{"compound": "tetragonal YCoIrB₂", "space_group": "No. 119", "method": "r2SCAN meta-GGA", "mean interband ε2 from 800 to 2500 nm": 20}
{"compound": "orthorhombic Ta₃NiRu₂", "space_group": "No. 65", "method": "r2SCAN meta-GGA", "mean interband ε2 from 800 to 2500 nm": 49}
{"compound": "tetragonal Hf₃Pt₁₂Ga", "space_group": "No. 123", "method": "r2SCAN meta-GGA", "mean interband ε2 from 800 to 2500 nm": 20}
{"compound": "orthorhombic AgAu₂Zn", "space_group": "No. 71", "method": "r2SCAN meta-GGA", "mean interband ε2 from 800 to 2500 nm": 26}
{"compound": "orthorhombic La₂GeSb", "space_group": "No. 63", "method": "r²SCAN+rVV10", "mean interband ε2 from 800 to 2500 nm": 14}
{"compound": "Mg2NbIr5B2", "space_group": "P4/mbm", "method": "r2SCAN meta-GGA", "mean interband ε2 from 800 to 2500 nm": 25}
{"compound": "orthorhombic ScAuGa", "space_group": "No. 62", "method": "r2SCAN meta-GGA", "mean interband ε2 from 800 to 2500 nm": 26}
{"compound": "CaZn2Sn2", "space_group": "C2/m", "method": "r2SCAN meta-GGA", "mean interband ε2 from 800 to 2500 nm": 28}